First-principles data

[r2SCAN+rVV10] amorphous phase of As2Se3, reaction As-As + HCl → As-Cl + H-As of one molecule with one As-As bond, at one 2.55 Å bond picked for a low transition state, with the attacked As bonded to 2 Se and 1 As, and the leaving As to 1 Se and 2 As at angles of 85° and 101° to the bond, with the molecule beside it, before it reacts (remark: a learned potential made the glass): distance from the attacked As to the leaving As = 2.51 Å, distance from the attacked As to the molecule's Cl = 3.44 Å, distance from the molecule's Cl to the transferred H = 1.34 Å, distance from the leaving As to the transferred H = 3.74 Å